At the RPA+rSE@PBEsol//r2SCAN+rVV10 level, HF adsorbed on silicon (100)-(2×1) terminated with one F per dimer atom (molecular adsorption, coverage 0.85 nm⁻²) (remark: not checked against measurements) shows an adsorption energy (negative if bound) of -0.38 eV.
At the transition-state theory on optB88-vdW//r2SCAN+rVV10 level, AlCl3 adsorbed on a full inhibitor layer of butanethiol (bound by BuSH → C4H9S* + ½ H2; 6.1 per nm²) on clean copper (111) surface (A = 1.48 nm² per cell) (remark: not checked against measurements; with estimated vibrations) shows a log10 of the rate constant of molecular desorption in s⁻¹ (150 °C) of 11.2, a log10 of the rate constant of molecular desorption in s⁻¹ (250 °C) of 12.1 and a log10 of the rate constant of molecular desorption in s⁻¹ (350 °C) of 12.7.
At the ωB97M-V//ωB97X-D3(BJ) level, gaseous i-C3F7CN (name: heptafluoroisobutyronitrile) (remark: not checked against measurements) shows an adiabatic electron affinity (the anion is much stretched) of 1.24 eV and an anion vertical detachment energy (the anion is much stretched) of 3.92 eV.
At the HSE06-D3(BJ)//r2SCAN+rVV10 level, the reaction Hf* + 4 F* + 3 Hhfac(g) → Hf vacancy + HfF(hfac)3(g) + 3 HF(g) at a top Hf atom (originally bonded to already come out onto the surface, 6.3 Å from its site, and has 6 F) on fluorinated monoclinic HfO2(-111), with 18.3 F per nm² (in a rebuilt form of the surface, 1.31 nm² cell) (remark: r2SCAN+rVV10 missed its lab check on which materials etch; the surface has many rebuilt forms, and lower ones may exist; the surface is metastable, as it has a lower form) shows an overall reaction energy per atom removed of 2.18 eV.
According to rev-vdW-DF2//r2SCAN+rVV10, the reaction Ru(chd)(CO)3 → Ru(chd)(CO)2* + CO* (Ru(chd)(CO)3 = tricarbonyl(1,3-cyclohexadiene)ruthenium) at a full inhibitor layer of butylphosphonic acid (bound by BuPO3H2 → PC4H10O3* + ½ H2; 5.7 per nm²) on clean ruthenium (0001) surface (A = 1.57 nm² per cell) (remark: not checked against measurements; a surface atom is drawn up, over an unknown barrier; other bonds change too; the reference layer relaxed to a lower form; the top may be a constrained point on the way into the layer) has a transition-state energy (relative to the separated reactants) of 5.87 eV and a shift of the transition-state energy by the inhibitor (inhibited less uninhibited surface, each at its best site) of 9.30 eV.
At the LAK + Boltzmann transport with a constant mean free path level, LiIrAl2 in Fm-3m, no. 225 (relaxed using the r2SCAN functional) (remark: the same calculation in r2SCAN missed its lab check) shows an apparent carrier density from the size of the mean Hall coefficient at 295 K of 14.4 ×10²² cm⁻³ and a Hall mobility at 295 K per nm of mean free path of 0.511 cm²/(V s).
At the ωB97M-V/SMD//B3LYP-D4 with 12 explicit outer waters level, the solution equilibrium [Ru(H2O)6]^3+ + C6H15NO3 <=> [Ru(C6H15NO3)(H2O)3]^3+ + 3 H2O with water as the solvent (ligand, in any protonation state: triethanolamine) (remark: this method missed its lab check; the method's mean absolute error on like measurements is 1.8 log units) shows a log10 of the binding constant at 25 °C of 10.7 and a standard Gibbs energy of reaction at 25 °C of -60.8 kJ/mol.
At the rev-vdW-DF2 level, TiHNF on N/Ti-terminated TiN(100) shows a Ti-H bond length within the adsorbate of 1.88 Å and a Ti-N bond length within the adsorbate of 1.72 Å.